crystal & space group & case & method & remark & result \\
\hline
monoclinic Ga2O3 & - & substitutional iron impurity at the gallium site, charge +1, spin 2, on the Ga site with 6 O at a mean 2.00 Å, about C1 symmetry, nucleus: Ga with 4 O at 1.82 to 1.90 Å, 3.32 Å from the atom with the most spin & r²SCAN on HSE06 geometries & the ground state is unsure & nuclear quadrupole coupling constant (NQCC) of gallium-69 21.2 MHz; net spin within the atom's Voronoi cell 0.006 electrons \\
initially bare Al(110), after adsorbing 8.9 N per nm² & - & 0.90 nm² cell & RPBE//r²SCAN+rVV10 & a rebuilt layer, which a real surface needn't reach; r2SCAN+rVV10 missed its lab check on level shifts & electron work function 3.26 eV; modification-induced work function change, ΔΦ -0.77 eV \\
isolated neutral Al–V atom pair & - & lowest electronic state found, relative to the separate atoms & scalar-relativistic ωB97M-V & not checked against measurements & interaction energy ΔE_int at 1 Å 67.48 eV; interaction energy ΔE_int at 1.1 Å 42.49 eV; interaction energy ΔE_int at 1.2 Å 27.27 eV; interaction energy ΔE_int at 1.3 Å 17.81 eV; interaction energy ΔE_int at 1.4 Å 11.87 eV; interaction energy ΔE_int at 1.5 Å 7.886 eV \\
amorphous HfO2 surface with an OH density of 6.7 nm⁻² & - & reaction O-H* + HfCp(NMe2)3 → O-Hf(C5H5)(NMe2)2* + HNMe2 (HfCp(NMe2)3 = (cyclopentadienyl)tris(dimethylamido)hafnium) at a full inhibitor layer of hexanethiol (bound by HexSH + OH* → C6H13S* + H2O; 4.2 per nm²), less one molecule per cell,, 1.19 nm² cell, gas at 10 Pa & transition-state theory on optB88-vdW//r²SCAN+rVV10 & not checked against measurements; a surface atom is drawn up, over an unknown barrier; an unconfirmed saddle; one patch of a glass that a learned potential made; with estimated vibrations & log10(net TOF / s⁻¹) at 150 °C, without competing reactions -13.5; log10(net TOF / s⁻¹) at 250 °C, without competing reactions -12.3; log10(net TOF / s⁻¹) at 350 °C, without competing reactions -11.5 \\
ML SnS (SnS structure) & - & at +4% biaxial strain, in a form with no polar shift, on the polar form's lattice & HSE06 on r²SCAN+rVV10 geometries & not checked against measurements & E − E_polar 235.17 meV per 4-atom cell \\
HfSiO4 & I41/amd, no. 141 & substitutional fluorine impurity at the oxygen site, charge 0, spin 1/2, about Cs symmetry, nucleus: F with 2 Hf at 2.09 to 2.24 Å and 1 O at 2.39 Å, part of the defect, 2.56 Å from the atom with the most spin & r²SCAN on HSE06 geometries & this charge is never the stable one; in a test radical the isotropic part was over 25% off the all-electron value & Fermi contact hyperfine constant for ¹⁹F -1.73 MHz; anisotropic hf coupling A_aniso of ¹⁹F (A∥ = A_iso + 2A_aniso) 1.51 MHz \\
Mo5Si3 & I4/mcm & off-center N on Mo's site, the 4b Mo site & PBEsol + defect scattering theory & not checked against measurements & Tr(Δρ0)/(3c) (c → 0) 47.9 μΩ cm per at.% \\
Si & Fd-3m, no. 227 & C_Si at a 60-degree perfect dislocation, Burgers vector 1/2⟨110⟩, line along ⟨110⟩, glide plane (111), core structure: glide set, with a 5/7 ring and its core atoms paired along the line, one defect per 15.4 Å of line & r²SCAN & - & distance between C and its closest neighboring atom at the core, charge 0 1.93 Å; Löwdin Q(C), core site, charge state 0 -0.83 e; distance from the dislocation core center to the most stable site, q = 0 2.9 Å; excess Voronoi volume, in the undecorated dislocation core, of the lowest-energy site for defect charge 0 -7.7 % \\
polar orthorhombic HfO2 (space group Pca2_1) with 6.25% of the cations replaced by Lu and 6.25% by Nb & - & stress-free, one quasi-random Hf28Lu2Nb2O64 cell, single domain, axis 1 the long one and 3 along the polarization as counted from fluorite & GGA-PBEsol & not checked against measurements & piezoelectric stress constant e33 -1.33 C/m²; piezoelectric stress constant e31 -1.66 C/m²; piezoelectric stress constant e32 -1.44 C/m²; piezoelectric stress constant e15 -0.24 C/m²; piezoelectric stress constant e24 0.73 C/m² \\
gas-phase reaction WBr6 + SiH4 → WHBr5 + SiH3Br & - & - & CCSD(T)//PBE0-D3(BJ) & not checked against measurements & enthalpy of reaction at 298 K -24.3 kJ mol⁻¹ \\
gaseous Mg(NEt2)2 & - & - & PBE0-D3(BJ) & - & distance from the central Mg to the ligand N atom 1.909 Å; q_IAO of the central Mg 1.58 e; q_Bader(Mg), central atom 1.68 e \\
gaseous RhF(OH) & - & name: fluoro(hydroxo)rhodium & ωB97M-V without VV10//ωB97X-D3(BJ) & not checked against measurements & mean static electronic polarisability 5.58 Å^3 \\
SiFCH3* → SiCH3* + F* on the Si-terminated Mo3Si(110) surface & - & - & optB88-vdW//rev-vdW-DF2 & not checked against measurements & surface reaction energy ΔE, each adsorbate in its own cell -0.01 eV \\
gaseous IrH2Cl & - & name: chlorodihydridoiridium & ωB97X-D3(BJ) & - & ZPVE 0.445 eV \\
wurtzite GaN & P63mc & Fe on Ga's site next to interstitial H, charge 0, spin 2, about Cs symmetry, nucleus: Ga with 4 N at 1.92 to 1.96 Å, 3.4 Å from the atom with the most spin & DD-PBE0 on HSE06 geometries & - & nuclear quadrupole coupling constant (NQCC) of gallium-69 -5.47 MHz; net spin within the atom's Voronoi cell 0.011 electrons \\
dissociation of an isolated MoO(NH2)2 molecule into Mo(NH2)2 and O⁻ upon capture of a free electron & - & - & ωB97M-V//ωB97X-D3(BJ) & not checked against measurements; a ground state's spin is unsure & reaction threshold energy from thermochemistry at 0 K 5.06 eV \\
tetragonal (P42/nmc) Hf0.5Zr0.5O2:Sc with Sc at a cation-site fraction of 6.25% and compensating V_O at an O-site fraction of 1.56% & - & stress-free, one quasi-random Hf15Zr15Sc2O63 cell & r²SCAN & the same calculation in r2SCAN+rVV10 missed its lab check; functionals disagree widely & mean static relative permittivity at constant strain 81.7; smallest principal static relative permittivity, strain-clamped 19.3; middle principal static relative permittivity at fixed strain 72.7; maximum principal static dielectric constant, strain-clamped 153.2 \\
a free-standing (011) film of 8 cation layers cut from polar orthorhombic (Pca21) Hf0.5Zr0.5O2 & - & polar axis c, Hf and Zr in alternate planes, 1×2 cell, with 1 × (OH⁻ added on the positive face and H⁺ added on the negative face) per 75 Å² cell & r²SCAN+rVV10 & not checked against measurements & average Bader charge per cation in cation layer 7 from the P+ surface 2.65 e; average Bader charge per cation in cation layer 8 from the P+ surface 2.61 e \\
gaseous BH2(OEt) & - & name: ethoxyborane & CCSD(T)//ωB97X-D3(BJ) & not checked against measurements & vertical ionization energy 11.38 eV; adiabatic ionization energy 10.33 eV \\
regular Si-O bond near the interface of HfO2/SiO2 on Si(001) & - & 1.7 Å into the amorphous SiO2 from interface 1, the upper (001) face of Si against SiO2, total charge 0, reaction: among the atoms of Si-O + H2, a step that breaks Hf-H and H-H and forms O-H and Si-H & HISS & one path at one site in one model; not checked against measurements & IS energy referenced to the separated reactants, neutral site and gas-phase H2 -0.24 eV; final-state energy relative to the isolated neutral site and gas-phase H2 1.78 eV \\
polar o-HfO2 with 3.12% of the cations replaced by Mg and 1.56% of the O sites left vacant as compensation & - & (111) film at -1% biaxial strain, one quasi-random Hf31MgO63 cell, uniform polarization reversal with the polar and spacer layers swapping roles & HSE06 on r²SCAN+rVV10 geometries & not checked against measurements; may be too low, as this method's own top may lie elsewhere; another path to the same state is lower & polarization reversal barrier 57.6 meV per formula unit \\
amorphous In-Ga-Zn oxide (In:Ga:Zn = 2:1:2) & - & O atom (of a hydroxyl; neighbours In at 2.12 Å (which has 6 O), In at 2.20 Å (5 O), Zn at 2.27 Å (5 O); H at 0.987 Å; 0.99 Å from the defect) at interstitial H (charge -1; as a hydroxyl; nearest metals Zn at 2.6 Å, In at 2.7 Å, In at 2.7 Å, In at 2.8 Å and Zn at 3.0 Å) & r²SCAN ΔSCF & a learned potential made the glass; metals trap two of the electrons, and in HSE06 such forms are almost never as stable as charge +1; includes a lasting rearrangement of the glass; without the cell's charged background, about 0.2 eV higher per unit of positive charge & O 1s XPS binding energy shift vs. the mean over O atoms in the defect-free film 0.54 eV \\
Cu & Fm-3m, no. 225 & cleavage fracture along a (111) sheet of H_i defects, 36.17 H per nm² or 2 per primitive cell of the plane, neutral cell, cut between atomic planes 2.06 Å apart & r²SCAN & not checked against measurements; the guests by themselves already part the crystal & change in the work of rigid separation from the pure host value, per hydrogen atom -0.52 eV; maximum traction under rigid separation 0.91 GPa; relative change in maximum cleavage stress compared with the pristine crystal -95.9 % \\
PtAl2 & Fm-3m & interstitial Pt, in an open site, not as a dumbbell, lowest such form found & r²SCAN + dilute-defect thermodynamics with r²SCAN vibrations & not checked against measurements & log10 of the equilibrium defect concentration per lattice site at 400 °C in the stoichiometric crystal -4.7; log10 ceq (per lattice site) at 400 °C, Al-rich by 0.2 at.% -9.0; log10 ceq (per lattice site) at 400 °C, Pt-rich by 0.2 at.% -2.5 \\